Within DFT-PBEsol, YCuOTe (#129) (remark: without LO-TO splitting) is found to have a top zone-centre optical mode of 489 cm-1.
Sn3Ge4C (P3m1) (at 6 GPa) was studied in SevenNet-0 (machine-learned potential) (remark: doubtful: it relaxed to a cell whose proportions differ from the given one's by over 8%; without LO-TO splitting), where its top zone-centre optical mode equals 541 cm-1.
PtAgIn6 (P-6m2) was studied in DFT-PBEsol (remark: without LO-TO splitting), where its top zone-centre optical mode equals 151 cm-1.
Within DFT-HSE06, Sr5MgS6 (#12) (uniaxial strain ε = -2.4% along [010]) (remark: without LO-TO splitting) is found to have a top zone-centre optical mode of 270 cm-1.
AlNiP (#194) was studied in DFT-PBEsol (remark: without LO-TO splitting), where its top zone-centre optical mode equals 432 cm-1.
Within DFT-PBEsol, ordered MgS0.5Te0.5 (#122) (pressurized to 1 GPa) (remark: without LO-TO splitting) is found to have a top zone-centre optical mode of 346 cm-1.
TiPt6Pd (#123) ((001) plane strained biaxially by -2%) was studied in DFT-HSE06 (remark: without LO-TO splitting), where its top zone-centre optical mode equals 219 cm-1.
Within PET-OMAD-S (machine-learned potential), Sr3As2 (#164) (remark: without LO-TO splitting) is found to have a top zone-centre optical mode of 160 cm-1.